## SnSTe, sheet
HSE06+D3(BJ) results
remark: doubtful: this k-mesh is coarse for a metal
workfunction: 5.1 eV

## GeSnSe4, 2D form
hybrid DFT (HSE06) results
remark: doubtful: the step to a band edge, which was taken from another method's bands, may not hold here
computed minimum direct band gap: 1.029 eV